Computed values

r2SCAN gives Os9O10 (P-1) a ΔHf of -0.3 eV/atom.

SevenNet-0 (machine-learned potential) predicts that AuZnSb (No. 186) (remark: doubtful: it relaxed to a cell whose proportions differ from the given one's by over 8%) has a ΔHf of -0.1 eV/atom.

LAK gives CoInSn (F-43m) a ΔHf of 0.2 eV/atom.

r2SCAN gives ZnSrGeSe₄ (No. 40) a ΔHf of -1.1 eV/atom.

SevenNet-l3i5 (machine-learned potential) predicts that EuOBr (europium oxybromide) (No. 166) has a ΔHf of -2.4 eV/atom.

r2SCAN gives ordered MgHf₀.₅Zr₀.₅Sb₂ (No. 10) a ΔHf of -0.5 eV/atom.

PBEsol gives PtPb₄S₂Se₃ (No. 160) a ΔHf of -0.4 eV/atom.

PBEsol predicts that Pb4SnSe2Te3 (R-3m) has a ΔHf of -0.4 eV/atom.

PET-OMat-S (machine-learned potential) gives Co3PdNi4 (Pmm2) a ΔHf of 0.0 eV/atom.

HSE06 gives Co₇K₄O₁₆ (No. 4) (remark: doubtful: the cell isn't fully relaxed) a ΔHf of -1.0 eV/atom.

PBEsol gives Y3Sb2Se (Immm) a ΔHf of -1.4 eV/atom.

LDA gives LiYO₂ (No. 194) a ΔHf of -3.2 eV/atom.

HSE06 predicts that Ge₂Te (No. 63) (remark: doubtful: it includes the strain energy of another functional's geometry) has a ΔHf of 0.0 eV/atom.

HSE06 gives Zn₂AuPd₅Ca₈ (No. 42) (Fmm2 order with 50% unlike pairs) (remark: doubtful: it includes the strain energy of another functional's geometry) a ΔHf of -0.6 eV/atom.

r2SCAN gives CaC₄O₄ (calcium squarate) (No. 141) a ΔHf of -1.3 eV/atom.

r2SCAN gives Pt₆Co₂FeMn (No. 11) (remark: not the ground state) a ΔHf of -0.3 eV/atom.